InGa$_{2}$CrS$_{6}$ (C2/c, no. 15) (absolute temperature 300 K) was studied in r2SCAN, where its frequency below which heat is carried (50%) equals 34 cm-1 and its frequency below which heat is carried (90%) equals 111 cm-1. Sr$_{5}$P$_{4}$ (Cmce, no. 64) (absolute temperature 300 K) was studied in r2SCAN+rVV10, where its frequency below which heat is carried (50%) equals 38 cm-1 and its frequency below which heat is carried (90%) equals 118 cm-1. Within r2SCAN+rVV10, AsS2 (C2) (at 300 K) is found to have a frequency below which heat is carried (50%) of 41 cm-1 and a frequency below which heat is carried (90%) of 126 cm-1. SrCaLaSbO$_{6}$ (Pc, no. 7) (absolute temperature 600 K) was studied in r2SCAN, where its frequency below which heat is carried (50%) equals 49 cm-1 and its frequency below which heat is carried (90%) equals 133 cm-1. BaSeO4 (I41/a) (at 300 K) was studied in r2SCAN, where its frequency below which heat is carried (50%) equals 45 cm-1 and its frequency below which heat is carried (90%) equals 133 cm-1. SnGe$_{3}$O$_{8}$ (Immm, no. 71) (absolute temperature 300 K) was studied in r2SCAN, where its frequency below which heat is carried (50%) equals 104 cm-1 and its frequency below which heat is carried (90%) equals 273 cm-1. Within r2SCAN, Sc$_{2}$OSe$_{2}$ (C2/m, no. 12) (absolute temperature 300 K) is found to have a frequency below which heat is carried (50%) of 60 cm-1 and a frequency below which heat is carried (90%) of 167 cm-1. MnIn(BO$_{3}$)$_{2}$ (P$\bar{1}$, no. 2) (absolute temperature 300 K) was studied in r2SCAN+U, where its frequency below which heat is carried (50%) equals 85 cm-1 and its frequency below which heat is carried (90%) equals 234 cm-1. Within r2SCAN, LiSi$_{2}$B (P4$_{2}$/nmc, no. 137) (absolute temperature 600 K) is found to have a frequency below which heat is carried (50%) of 119 cm-1 and a frequency below which heat is carried (90%) of 217 cm-1. Hf$_{5}$Ge$_{3}$ (P6$_{3}$/mcm, no. 193) (absolute temperature 600 K) was studied in r2SCAN, where its frequency below which heat is carried (50%) equals 57 cm-1 and its frequency below which heat is carried (90%) equals 143 cm-1. Within r2SCAN, Li3TaO4 (P2/c) (at 300 K) is found to have a frequency below which heat is carried (50%) of 45 cm-1 and a frequency below which heat is carried (90%) of 104 cm-1. Within r2SCAN+rVV10, Cu$_{2}$Al$_{2}$Te$_{3}$S (C2, no. 5) (absolute temperature 300 K) is found to have a frequency below which heat is carried (50%) of 34 cm-1 and a frequency below which heat is carried (90%) of 64 cm-1. Sr$_{3}$Mg$_{2}$Cu$_{2}$As$_{4}$ (P$\bar{3}$m1, no. 164) (absolute temperature 300 K) was studied in r2SCAN, where its frequency below which heat is carried (50%) equals 62 cm-1 and its frequency below which heat is carried (90%) equals 131 cm-1. Within r2SCAN, LuWO$_{4}$Cl (P$\bar{1}$, no. 2) (absolute temperature 300 K) is found to have a frequency below which heat is carried (50%) of 41 cm-1 and a frequency below which heat is carried (90%) of 189 cm-1. Within r2SCAN, Ba2V2O7 (P-1) (at 300 K) is found to have a frequency below which heat is carried (50%) of 38 cm-1 and a frequency below which heat is carried (90%) of 93 cm-1. Within r2SCAN, Mg$_{3}$Nb$_{2}$O$_{8}$ (Cmce, no. 64) (absolute temperature 600 K) is found to have a frequency below which heat is carried (50%) of 75 cm-1 and a frequency below which heat is carried (90%) of 220 cm-1. Within r2SCAN, BaCa$_{2}$MgSi$_{2}$O$_{8}$ (P$\bar{3}$, no. 147) (absolute temperature 300 K) is found to have a frequency below which heat is carried (50%) of 69 cm-1 and a frequency below which heat is carried (90%) of 276 cm-1. Within r2SCAN+rVV10, NaH$_{6}$TeO$_{6}$F (R3, no. 146) (absolute temperature 300 K) is found to have a frequency below which heat is carried (50%) of 49 cm-1 and a frequency below which heat is carried (90%) of 119 cm-1. BaSr$_{3}$Sn$_{2}$ (Pmc2$_{1}$, no. 26) (absolute temperature 300 K) was studied in r2SCAN, where its frequency below which heat is carried (50%) equals 30 cm-1 and its frequency below which heat is carried (90%) equals 83 cm-1. Within r2SCAN, wolframite-type ScNbO4 (P2/c) (at 600 K) is found to have a frequency below which heat is carried (50%) of 92 cm-1 and a frequency below which heat is carried (90%) of 313 cm-1. Within r2SCAN, RhAsP (P2$_{1}$/c, no. 14) (absolute temperature 600 K) is found to have a frequency below which heat is carried (50%) of 91 cm-1 and a frequency below which heat is carried (90%) of 161 cm-1. Within r2SCAN, Y$_{3}$InO$_{6}$ (R$\bar{3}$, no. 148) (absolute temperature 300 K) is found to have a frequency below which heat is carried (50%) of 61 cm-1 and a frequency below which heat is carried (90%) of 155 cm-1. Na$_{3}$IrO$_{4}$ (Cmmm, no. 65) (absolute temperature 300 K) was studied in r2SCAN, where its frequency below which heat is carried (50%) equals 106 cm-1 and its frequency below which heat is carried (90%) equals 312 cm-1. Ba$_{2}$Ag$_{2}$SbP (P$\bar{6}$m2, no. 187) (absolute temperature 600 K) was studied in r2SCAN+rVV10 (remark: These force constants put the top of the spectrum at 240 cm⁻¹, where frozen waves give 228, so the fit is doubtful), where its frequency below which heat is carried (50%) equals 44 cm-1 and its frequency below which heat is carried (90%) equals 95 cm-1. NiGaS$_{2}$ (I2$_{1}$2$_{1}$2$_{1}$, no. 24) (absolute temperature 600 K) was studied in r2SCAN, where its frequency below which heat is carried (50%) equals 54 cm-1 and its frequency below which heat is carried (90%) equals 120 cm-1. high-pressure monoclinic NbS$_{3}$ (absolute temperature 300 K) was studied in r2SCAN+rVV10, where its frequency below which heat is carried (50%) equals 56 cm-1 and its frequency below which heat is carried (90%) equals 168 cm-1. HfRuTe (F$\bar{4}$3m, no. 216) (absolute temperature 600 K) was studied in r2SCAN, where its frequency below which heat is carried (50%) equals 78 cm-1 and its frequency below which heat is carried (90%) equals 151 cm-1. Within r2SCAN+U, Sr6FeIr2O12 (C2/m) (at 300 K) is found to have a frequency below which heat is carried (50%) of 56 cm-1 and a frequency below which heat is carried (90%) of 166 cm-1. Ca$_{2}$TaMoO$_{6}$ (P2$_{1}$/c, no. 14) (absolute temperature 600 K) was studied in r2SCAN+U, where its frequency below which heat is carried (50%) equals 69 cm-1 and its frequency below which heat is carried (90%) equals 267 cm-1. CdAs2 (I4122) (at 600 K) was studied in r2SCAN+rVV10, where its frequency below which heat is carried (50%) equals 30 cm-1 and its frequency below which heat is carried (90%) equals 95 cm-1. Within r2SCAN, OsSbSe (P2$_{1}$/c, no. 14) (absolute temperature 300 K) is found to have a frequency below which heat is carried (50%) of 71 cm-1 and a frequency below which heat is carried (90%) of 136 cm-1. Within r2SCAN+rVV10, BaSrZnS3 (Pnma) (at 600 K) is found to have a frequency below which heat is carried (50%) of 45 cm-1 and a frequency below which heat is carried (90%) of 113 cm-1.